With DFT (LDA), we obtain for SrAuH$_{3}$ (R3m, rhombohedral) (remark: doubtful: it relaxed to a cell whose proportions differ from the given one's by over 8%) a lowest zone-centre optic mode frequency (negative when imaginary) of 93.25 cm⁻¹. With DFT-r2SCAN, we obtain for LaPbO$_{2}$Br (I4mm, tetragonal) (ε$_{biax}$ = +2% in the (001) plane, all other strains zero) a lowest zone-centre optic mode frequency (negative when imaginary) of 53.30 cm⁻¹, a one-third of the trace of the high-frequency dielectric tensor of 4.419, an orientationally averaged refractive index in the long-wavelength limit of 2.102 and a birefringence Δn (n$_{e}$ − n$_{o}$) of -0.135. With DFT-PBEsol, we obtain for Ti$_{4}$InC$_{2}$Se (P-6m2, hexagonal) a mean density of states in a window of roughly ±0.2 eV centred on E$_{F}$ of 0.270 states/eV per atom, a Voigt–Reuss–Hill shear modulus of 115.5 GPa, an E$_{VRH}$ of 276.7 GPa, a stiffness matrix element C11 of 315.9 GPa, a stiffness matrix element C12 of 76.22 GPa and a stiffness matrix element C13 of 75.91 GPa. Calculations on Ti$_{2}$Pt (I4/mmm, tetragonal) with DFT (LDA) yield a mean density of states in a window of roughly ±0.2 eV centred on E$_{F}$ of 0.631 states/eV per atom and a mean Fermi speed of 4.484 10⁵ m/s. With PET-OMat-S (machine-learned potential), we obtain for Ti2NiAl3 (P3m1) a Voigt–Reuss–Hill shear modulus of 37.84 GPa, an E$_{VRH}$ of 100.7 GPa, a stiffness matrix element C11 of 137.4 GPa, a stiffness matrix element C12 of 76.56 GPa, a stiffness matrix element C13 of 64.97 GPa and a stiffness matrix element C33 of 218.9 GPa. Calculations on BiAlF$_{6}$ (R-3, rhombohedral) (external pressure of 12 GPa) with DFT-PBEsol (remark: without LO-TO splitting) yield a maximum zone-center phonon frequency (no LO-TO splitting) of 620 cm⁻¹. With DFT-PBEsol, we obtain for SnPbGe$_{4}$S$_{2}$Te$_{4}$ (Cm, monoclinic) a lowest zone-centre optic mode frequency (negative when imaginary) of 41.08 cm⁻¹. With DFT-PBEsol, we obtain for Rb$_{2}$Ca$_{2}$SbBi (P4mm, tetragonal) (-1.5% strain applied along the [100] axis) (remark: without LO-TO splitting) a maximum zone-center phonon frequency (no LO-TO splitting) of 196 cm⁻¹.